{"formula": "S3W", "sg": "Pm-3m, #221", "xc": "MACE-MPA-0 (machine-learned potential)", "remark": "doubtful: it includes the strain energy of another functional's geometry", "ΔE (vs. P4/ncc phase) [meV/atom]": 197.0}
{"formula": "Se3W", "sg": "P6/mmm, #191", "xc": "DFT-LDA", "remark": "doubtful: it includes the strain energy of another functional's geometry", "ΔE (vs. P4/ncc phase) [meV/atom]": 262.5}